Calculated properties

Crystal & Symmetry & System & Functional & Remark & Result \\
\hline
H2CoO2 & C2/m, monoclinic & neutral V(H) center, simulation box of 30 atoms & rVV10 & - & net spin moment of the cell 3 μB; largest spin moment on one atom 2.594 μB \\
Mg2PCl & P3m1, trigonal & neutral V(Mg) center (4-fold site), simulation box of 36 atoms & PBE+D3 & doubtful & net spin moment of the cell 0.219 μB; largest spin moment on one atom 0.049 μB \\
hafnium carbide & P63mc, hexagonal & neutral V(C) center (site 2 of 2), simulation box of 32 atoms & MS2 & doubtful: the moment doesn't fit the electron count, so bands are partly filled on this k-mesh & net spin moment of the cell 1.437 μB; largest spin moment on one atom 0.079 μB \\
2H-aluminum nitride & - & neutral V(N) center, simulation box of 36 atoms & r2SCAN+D3(BJ)-ATM & - & net spin moment of the cell 1 μB; largest spin moment on one atom 0.026 μB \\
Mg2TiGeO6 & R3 & Bi substituting for Mg (site 1 of 2), 1 in 8 & vdW-DF-C09 & doubtful: the moment doesn't fit the electron count, so bands are partly filled on this k-mesh & net spin moment of the cell 0.823 μB; largest spin moment on one atom 0.173 μB \\
ordered In0.5Al0.5N & P3m1, trigonal & neutral V(N) center (next to 3 Al and 1 In), simulation box of 36 atoms & PBEsol & doubtful & net spin moment of the cell 0.397 μB; largest spin moment on one atom 0.012 μB \\
α-PbF2 & Pnma & In substituting for Pb, 12.5% In & WC & - & net spin moment of the cell 1 μB; largest spin moment on one atom 0.528 μB \\
ordered W0.75Mo0.25O3 & P4, tetragonal & neutral V(W) center (site 2 of 3), simulation box of 32 atoms & PBEsol & doubtful & net spin moment of the cell 2 μB \\
ordered Sn1.5Si1.5N4 & P-6, hexagonal & neutral V(N) center (next to 3 Sn), simulation box of 28 atoms & r²SCAN & doubtful & net spin moment of the cell 0.999 μB; largest spin moment on one atom 0.124 μB \\
barium disilicide & Pnma, orthorhombic & Ga(Si) center (site 3 of 3), 1/16 substitution & PBEsol & doubtful & net spin moment of the cell 0.220 μB; largest spin moment on one atom 0.020 μB \\
Li2TaNbO6 & R-3, rhombohedral & W(Nb) center, 1/4 substitution & PBEsol & doubtful & net spin moment of the cell 0.006 μB; largest spin moment on one atom 0.001 μB \\
cobalt chloride & C2/m, monoclinic & Cu(Co) center, 1/12 substitution & r2SCAN+rVV10 & - & net spin moment of the cell 2 μB; largest spin moment on one atom 2.598 μB \\
Lu2FeAl3 & R-3m, rhombohedral & neutral V(Lu) center, simulation box of 24 atoms & r²SCAN & doubtful & net spin moment of the cell 9.286 μB \\
Mn2CrO4 & C2/c, monoclinic & N(O) center (next to 2 Cr and 2 Mn), 1/16 substitution & LDA & - & net spin moment of the cell 7 μB; largest spin moment on one atom 4.546 μB \\
CuAlSnO4 & Imma, orthorhombic & N(O) center (2-fold site), dopant: N, 4.17% & HSEsol & - & net spin moment of the cell 1.074 μB; largest spin moment on one atom 0.345 μB \\
smithsonite (zinc carbonate) & - & neutral V(Zn) center, simulation box of 40 atoms & PBEsol & doubtful: the moment doesn't fit the electron count, so bands are partly filled on this k-mesh & net spin moment of the cell 1.808 μB; largest spin moment on one atom 0.065 μB \\
alpha-silicon nitride & P31c, trigonal & neutral V(N) center (site 2 of 4), simulation box of 28 atoms & PBE+D3(BJ) & - & net spin moment of the cell 1 μB; largest spin moment on one atom 0.110 μB \\
YScAlN3 & P3m1, trigonal & neutral V(N) center (next to 3 Sc and 3 Y), simulation box of 24 atoms & PBE & doubtful & net spin moment of the cell 0.120 μB; largest spin moment on one atom 0.007 μB \\
ordered Hf0.25Zr0.75O2 & P1, triclinic & neutral V(Zr) center (site 3 of 3), simulation box of 36 atoms & vdW-DF-C09 & - & net spin moment of the cell 4 μB; largest spin moment on one atom 0.698 μB \\
ordered In1.5Ga0.5O3 & R3, rhombohedral & Pb(In) center (site 3 of 3), 1/12 substitution & PBEsol & doubtful & net spin moment of the cell 0.481 μB; largest spin moment on one atom 0.068 μB \\
ordered AlAs0.5Sb0.5 & R3m, rhombohedral & Ni(Al) center (next to 1 As and 3 Sb), 1/14 substitution & PBEsol & doubtful & net spin moment of the cell 0.998 μB; largest spin moment on one atom 0.429 μB \\
Si2GeN4 & P21/m, monoclinic & C(N) center (site 2 of 4), 1/16 substitution & WC & - & net spin moment of the cell 1 μB; largest spin moment on one atom 0.372 μB \\
defect chalcopyrite cadmium gallium selenide & - & Tl(Cd) center, 1/5 substitution & TPSS & doubtful & net spin moment of the cell 0.925 μB \\
Cu2ZnSnS4 & I-42m & Al substituting for Zn, 1 in 4 & PBE & doubtful & net spin moment of the cell 0.459 μB; largest spin moment on one atom 0.044 μB \\
Hf3ZrO8 & Pmm2 & Ta substituting for Hf (site 2 of 2), 1 in 6 & PBE & - & net spin moment of the cell 0.983 μB; largest spin moment on one atom 0.660 μB \\
cobalt tantalate & P42/mnm, tetragonal & neutral V(O) center (site 1 of 2), simulation box of 36 atoms & PBEsol & - & net spin moment of the cell 10 μB; largest spin moment on one atom 2.377 μB \\
cubic cadmium selenide & F-43m, cubic & Cu(Cd) center, 1/16 substitution & PBE & doubtful: the moment doesn't fit the electron count, so bands are partly filled on this k-mesh & net spin moment of the cell 0.643 μB; largest spin moment on one atom 0.166 μB \\
HfSnO4 & I41/amd, tetragonal & vanadium dopant on a Hf site, 1/4 substitution & PBE & - & net spin moment of the cell 1 μB; largest spin moment on one atom 0.770 μB \\
ZrSnSe4 & P-3m1, trigonal & In(Sn) center, 1/4 substitution & LDA & doubtful: the moment doesn't fit the electron count, so bands are partly filled on this k-mesh & net spin moment of the cell 0.705 μB; largest spin moment on one atom 0.106 μB \\
gallium selenide & - & neutral Ga(Se) center in a sheet, simulation box of 36 atoms & LDA & - & net spin moment of the cell 0.996 μB; largest spin moment on one atom 0.263 μB \\
calcite-type gallium borate & R-3c, rhombohedral & Zn(Ga) center, 1/8 substitution & PBEsol & doubtful & net spin moment of the cell 0.467 μB; largest spin moment on one atom 0.038 μB \\
argutite (germanium dioxide) & - & neutral V(Ge) center, simulation box of 24 atoms & PBEsol & doubtful: the moment doesn't fit the electron count, so bands are partly filled on this k-mesh & net spin moment of the cell 3.667 μB; largest spin moment on one atom 0.501 μB \\